First-principles data

Calculations on KBF4Xe2 (I-4, tetragonal) (spin-restricted) with r2SCAN+rVV10 yield a heat of formation of -2.40 eV atom⁻¹.

With r2SCAN, from the Fermi surface, we obtain for Ag2Au (Immm) an average unscreened plasma frequency of 8.23 eV.